Calculated properties

We ran DFT-PBEsol on rhombohedral Co3GePtSi3 [R3, rhombohedral] and found that its density of electronic states g(E) within roughly 0.2 eV on either side of the Fermi level is 0.458 states/eV per atom.
We ran HSEsol on zinc-blende GeSi [F-43m, cubic] and found that its theoretical minimum direct band gap is 2.083 eV.